[WC] MgGa2 (I4/mmm) (remark: doubtful): average electron speed at the Fermi level = 11.00 10⁵ m/s
[AM05] HfNb2In (P4/mmm) (remark: doubtful): average electron speed at the Fermi level = 2.784 10⁵ m/s
[r2SCAN] L10 TiRh, uniaxial strain ∥ [001]: +3%: average electron speed at the Fermi level = 3.728 10⁵ m/s, ΔE vs. the undeformed cell = 6.491 meV per atom, uniaxial tensile stress (negative in compression) = 5.452 GPa
[r2SCAN] B2 CoGa, uniaxial strain ∥ [001]: +1.2%: average electron speed at the Fermi level = 2.691 10⁵ m/s, ΔE vs. the undeformed cell = 0.852 meV per atom, uniaxial tensile stress (negative in compression) = 1.476 GPa
[HSE06] AsCu3 (Pm-3m) (remark: doubtful): average electron speed at the Fermi level = 11.73 10⁵ m/s
[LDA] CuSbTe2 (copper antimony ditelluride) (Cmmm) (remark: doubtful): average electron speed at the Fermi level = 7.390 10⁵ m/s
[PBEsol] PtNi (Pmmn), uniaxial strain ∥ [001]: +1% (remark: doubtful): average electron speed at the Fermi level = 2.508 10⁵ m/s
[r2SCAN] InCuSb (F-43m) (remark: doubtful): average electron speed at the Fermi level = 10.31 10⁵ m/s